Computed values

Formula & Case & Theory & Isotropic ¹⁴N hyperfine coupling a [MHz] & Axial ¹⁴N hyperfine coupling b (A∥ = a + 2b) [MHz] & Quadrupole coupling eQVzz/h of ¹⁴N [MHz] & Net spin on the atom (in its Voronoi cell) [electrons] \\
\hline
2H-AlN & Pd on the Al site, charge -2, spin 1/2, about Cs symmetry, nucleus: N with 4 Al at 1.89 to 1.91 Å, 3.15 Å from the atom with the most spin & DD-PBE0 on HSE06 geometries & 8.12 & 1.19 & -0.09 & 0.025 \\